diffusion of the interstitial O along the Σ3 (112)[1-10] symmetric tilt grain boundary in fluorite CoSi2 by r2SCAN (remark: not checked against measurements) → point-defect segregation energy from bulk CoSi<sub>2</sub> (negative if exothermic) -1.28 eV
diffusion of the Si vacancy along the coincidence interface of Si-terminated CoSi2(111) with Ti(0001), domain matching at 7:12 surface unit cells, 10.9° twist, Ti carrying strains of -2.2% and -2.2% by r2SCAN (remark: this method missed its lab check; an idealized interface; metastable, as the host can rebuild around the defect; the host has moments that may be an artifact; not relaxed in its magnetic state; the interface was relaxed in a higher electronic state) → point-defect segregation energy from bulk CoSi<sub>2</sub> (negative if exothermic) -0.80 eV